First-principles data

Calculations on Cl8 H2 K1 Ru1 (space group P-1) with r2SCAN+rVV10 yield a formation enthalpy of -1.0 eV per atom. With r²SCAN, we obtain for N2 Si1 Ti4 (space group Cmcm) a worst-axis resistivity scaling figure of merit ρ<sub>0</sub> × λ of 34.1 ×10⁻¹⁶ Ω m². With r2SCAN+rVV10, we obtain for Ba2 Bi4 Mg2 Th1 (space group C2/m) a VB1–VB2 splitting of 0.41 eV. With r²SCAN, we obtain for In3 Pt4 Sr2 Y1 (space group P-4m2) an ε<sub>1</sub> at 633 nm of -7.6 and an imaginary dielectric function ε<sub>2</sub>(633 nm) of 11. Calculations on Mo1 Zn4 Zr1 (space group F-43m) with r²SCAN yield a zirconium 4d occupation number per atom of 3.6, a centroid of the occupied Zr 4d PDOS (E<sub>F</sub> = 0) of -1.56 eV, a molybdenum 4d occupation number per atom of 5.8, a centroid of the occupied Mo 4d PDOS (E<sub>F</sub> = 0) of -1.18 eV, a zinc 3d occupation number per atom of 9.9 and a centroid of the occupied Zn 3d PDOS (E<sub>F</sub> = 0) of -7.33 eV. With r²SCAN, we obtain for Ag4 Au2 Sr3 (space group C2/m) a worst-axis resistivity scaling figure of merit ρ<sub>0</sub> × λ of 28.2 ×10⁻¹⁶ Ω m². Calculations on YAsSe4 (space group P-1) with r²SCAN yield a bandgap (r2SCAN, SOC not included) of 0.82 eV. With r2SCAN+rVV10, we obtain for Ca3 Pd2 Sb4 (space group C2/m) a Ca-3d N(E<sub>F</sub>) per eV per Ca atom of 0.26, a Pd-4d N(E<sub>F</sub>) per eV per Pd atom of 0.31, a Sb-5s N(E<sub>F</sub>) per eV per Sb atom of 0.042 and a Sb-5p N(E<sub>F</sub>) per eV per Sb atom of 0.47.